Ni$_2$Ir in Cmcm
functional: r²SCAN, Reuss's bound at 300 K
Reuss bulk modulus at 300 K by r2SCAN: 224.9 GPa

Cr$_4$SiSe$_8$ in F-43m
functional: r²SCAN, Reuss's bound at 300 K
Reuss bulk modulus at 300 K by r2SCAN: 53.5 GPa

Ti$_4$MoC$_5$ in R-3m
functional: r²SCAN, Reuss's bound at 300 K
Reuss bulk modulus at 300 K by r2SCAN: 270.9 GPa

YCu$_2$Ge$_2$ in I4/mmm
functional: r²SCAN, Reuss's bound at 300 K
Reuss bulk modulus at 300 K by r2SCAN: 104.7 GPa

YNi$_5$Ge$_3$ in Pnma
functional: r²SCAN, Reuss's bound at 300 K
Reuss bulk modulus at 300 K by r2SCAN: 150.8 GPa

Y$_2$ZrN$_3$ in I4/mmm
functional: r²SCAN, Reuss's bound at 300 K
Reuss bulk modulus at 300 K by r2SCAN: 185.6 GPa

olivine Mg$_2$SiO$_4$
functional: r²SCAN, Reuss's bound at 300 K
Reuss bulk modulus at 300 K by r2SCAN: 122.8 GPa
expt.: bulk modulus 128 GPa (orthorhombic, polycrystal, 293 K)

L10 NiCu in P4/mmm
functional: r²SCAN, Reuss's bound at 300 K
Reuss bulk modulus at 300 K by r2SCAN: 179.0 GPa